Cs6InAs3 (P21/m) by r²SCAN+rVV10 -> electron effective mass for density of states calculations 0.31 m_e, effective conduction band density of states (300 K) 4.3e+18 cm⁻³, CB1–CB2 separation 0.47 eV, hole mass 3.6 m_e, valence band DOS mass 4.3 m_e, effective density of states at the valence band edge at 300 K 2.2e+20 cm⁻³
Ag$_{2}$CdSiO$_{4}$ (I-4) by r2SCAN -> conduction-band effective mass parallel to the ab plane 0.35 m_e, electron effective mass along [001] 0.36 m_e